Cs2F5NaNbO [I4mm] (uniaxially strained by +0.5% along [110]) was studied in PBEsol, where its average DOS within approximately ±0.2 eV of the Fermi level equals 0.539 states/eV per atom, its E_strain equals -0.121 meV per atom and its uniaxial normal stress (compression negative) equals 0.244 GPa.
Within PBEsol, Hf5O2Zr [C2] is found to have an average DOS within approximately ±0.2 eV of the Fermi level of 0.332 states/eV per atom.